Computed values

Task: estimate the rev-vdW-DF2//r²SCAN+rVV10 result for the reaction O-Si(NMe2)3* + H2O → O-Si(NMe2)2(OH)* + HNMe2 (co-reactant's ligand exchange; following O-H* + Si(NMe2)4 → O-Si(NMe2)3* + HNMe2; the grafted Si is bonded to one O of the surface) on low-cristobalite SiO₂(101) carrying 4.9 single (Q³) SiOH groups per 100 Å² (cell area 1.63 nm²) (remark: not checked against measurements).
Answer: initial-state adsorption energy ΔE_ads (negative if energetically favourable) -0.67 eV, reaction energy from separated reactants to separated products -0.28 eV, E(separated products) − E(separated reactants) at the best site found -0.53 eV, net energy change for adsorption plus surface reaction, starting from separated reactants and excluding product desorption -0.66 eV and energy cost of releasing the product molecule from the surface into the gas phase 0.39 eV

Task: estimate the r²SCAN result for a suspended (101̄0)-oriented film, 0.51 nm in thickness, of hexagonal Ti (P6₃/mmc) (4-atomic-layer slab, Ti-terminated on both sides with an unrelaxed first interlayer spacing of 0.85 Å) (remark: magnetic here, unlike the bulk, perhaps spuriously).
Answer: separation of atomic planes 1 and 2 from the top after relaxation 0.948 angstrom, separation of atomic planes 2 and 3 from the top after relaxation 1.387 angstrom and separation of atomic planes 3 and 4 from the top after relaxation 0.948 angstrom

Q: What does ωB97M-V//r²SCAN+rVV10 give for the reaction O-H* + ZrCp(NMe2)3 → O-Zr(C5H5)(NMe2)2* + HNMe2 (first ligand exchange) on hydroxylated beta-Ga₂O₃ (010) surface with 5.8 terminal and 5.8 bridging OH groups per square nanometre (1.37 nm² supercell) (remark: r2SCAN+rVV10 missed its lab check on barriers; a barrierless path may exist; a lower path may exist; the path ends above the lowest product, and the step's own rise may be far lower)?
A: The effective energy barrier including the desorption step (largest climb from any state to any later state) is 0.31 eV.

Q: What does rev-vdW-DF2 give for the bond scission step SiH₂Cl₂* → SiHCl₂* + H* on the Ni/Si-terminated (111) facet of NiSi at an initial coverage of 6.9 Cl* per nm² (supercell area of 1.16 nm²) (remark: this method missed its lab check on clean surfaces' barriers; the layer rearranges into a higher form than its reference, and a lower one may exist)?
A: The reverse reaction barrier with respect to separately adsorbed products is 0.52 eV.